ZrSHCl in R3m, No. 160, -1.2% uniaxial strain parallel to [11̄00] by PET-OMat-S+D3(BJ) (machine-learned potential) => volume 16.5 Å³/atom
InZnF₃ in Pm3̄m, No. 221 by LDA => volume 13.1 Å³/atom